Calculated properties

| compound | space group | system | method | volume [Å³/atom] |
|---|---|---|---|---|
| SnGe3Si6 | Imm2 | - | PET-OMAD-S (machine-learned potential) | 22.0 |
| SnHfS4 | P3m1 | -0.75% biaxial strain in the (0001) plane | rev-vdW-DF2 | 22.7 |
| ordered Cd0.5Hg0.5Se | I-42d | - | DFT (PBEsol) | 28.6 |
| SrAgCuGe2 | I-4m2 | - | optB88-vdW | 20.4 |
| Co2CsP2 | I4/mmm | -0.8% uniaxial strain along [001] | HSE06 hybrid DFT | 19.1 |
| delafossite CoPtO2 | - | - | vdW-DF-C09 | 10.2 |
| SbGa3N2As2 | P3m1 | - | PBEsol+D3(BJ) | 16.3 |
| TiV2Ga3 | Cmmm | -1.2% uniaxial strain along [010] | r2SCAN meta-GGA | 14.2 |
| AuAgPt2Zr8 | I4/mmm | -0.8% biaxial strain in the (100) plane | r2SCAN meta-GGA | 20.5 |
| Au5Ge | P-1 | - | PET-OMAD-S (machine-learned potential) | 17.1 |
| Al4SrS7 | C2/c | - | SevenNet-l3i5 (machine-learned potential) | 24.8 |
| Sn3ZrS3Se5 | P3m1 | - | r2SCAN+rVV10 | 25.0 |
| Au3PdSc2 | P4mm | - | PET-OMat-S (machine-learned potential) | 18.3 |
| LuAlCl6 | C2 | - | rVV10 | 25.4 |
| AlB2P3 | P3m1 | - | r2SCAN meta-GGA | 14.4 |
| Rh4MgCa3N4 | I4/mmm | - | r2SCAN+D3(BJ)-ATM | 14.9 |
| LuSeH | P-6m2 | - | PET-OMat-S (machine-learned potential) | 15.6 |
| Ge2As2O | Cmc21 | - | HSE06 hybrid DFT | 22.0 |
| CuPt2Ag | Pmmm | - | EAM (force field) | 14.2 |
| Al3Rh2Ru | P4/mmm | - | MS1 | 13.2 |
| HfIn3N4 | Pm-3m | - | SCAN+rVV10 | 12.6 |
| Cu2AuIn2 | P3m1 | - | WC | 17.5 |
| AgLiPd2Zr2 | Amm2 | - | r2SCAN+D3(BJ)-ATM | 17.4 |
| ordered Cd0.5Hg0.5Te | P-4m2 | 2 + 2 superlattice | r2SCAN+D3(BJ)+SOC | 34.5 |